Calculated properties

According to optB88-vdW, a (101̄0)-oriented surface of PtAl₄Si (platinum aluminum silicide) in R3̄m, No. 166 (4.9 Å thin film) (remark: doubtful: it includes the strain energy of another functional's geometry) has a surface formation energy of 1.21 J/m2.
At the HSE06 level, a (110)-oriented surface of Cd₄SnS₅ (cadmium tin sulfide) in I4/mmm, No. 139 (10.9 Å thin film) (remark: doubtful: it includes the strain energy of another functional's geometry) shows a surface formation energy of 0.20 J/m2.
At the MACE-MPA-0 (machine-learned potential) level, a (010)-oriented surface of TaRuSi (tantalum ruthenium silicide) in P2₁/m, No. 11 (5.6 Å thin film) shows a surface formation energy of 2.69 J/m2.
According to HSEsol, the (100) surface of In4AlP5 in I-4m2 (8.2 Å film) (remark: doubtful: it includes the strain energy of another functional's geometry) has a surface formation energy of 0.79 J/m2.
At the r²SCAN+D3(BJ) level, a (110)-oriented surface of V₃W₂Al intermetallic in P4/mmm, No. 123 (8.8 Å thin film) shows a surface formation energy of 3.23 J/m2.
At the PBEsol level, the (010) surface of Y6N5F in C2/m (5.2 Å film) shows a surface formation energy of 2.98 J/m2.
According to HSE12s, a (112̄0)-oriented surface of Zr₂WVC₄ (zirconium tungsten vanadium carbide) in R3m, No. 160 (6.3 Å thin film) (remark: doubtful: it includes the strain energy of another functional's geometry) has a surface formation energy of 2.90 J/m2.
At the r²SCAN+SOC level, the (10-10) surface of IrPt2 in P-3m1 (7.2 Å film) shows a surface formation energy of 2.05 J/m2.
According to r²SCAN, the ilmenite-type calcium metastannate(112̄0) surface (8.3 Å thin film) has a surface formation energy of 1.33 J/m2.
According to MS2, the Pb₃SeSn₃Te₅(110) surface in P2/m, No. 10 (7.7 Å thin film) (remark: doubtful: it includes the strain energy of another functional's geometry) has a surface formation energy of 0.36 J/m2.
At the r²SCAN level, the (100) surface of BaNiO2 in Cmcm (14.1 Å film) shows a surface formation energy of 1.31 J/m2.
At the PET-MAD-S 1.6 (machine-learned potential) level, a (112̄0)-oriented surface of Mg₂Ag₃In intermetallic in P3̄m1, No. 164 (9.4 Å thin film) shows a surface formation energy of 0.81 J/m2.
At the HSE06 level, the (110) surface of AuSb in Fm-3m (6.0 Å film) (remark: doubtful: it includes the strain energy of another functional's geometry) shows a surface formation energy of 0.52 J/m2.
At the r²SCAN+rVV10+SOC level, a (010)-oriented surface of Tl₂Cu₂HfSe₄ (thallium copper hafnium selenide) in C2/m, No. 12 (5.8 Å thin film) (remark: doubtful: it includes the strain energy of another functional's geometry) shows a surface formation energy of 0.60 J/m2.
According to SevenNet-0 (machine-learned potential), the (110) surface of Ti3Pt5 in P4/mmm (9.3 Å film) has a surface formation energy of 0.98 J/m2.
According to HSE06, the ordered Mg₀.₄Zn₀.₆Te(100) surface in I4̄m2, No. 119 (6.6 Å thin film) has a surface formation energy of 0.32 J/m2.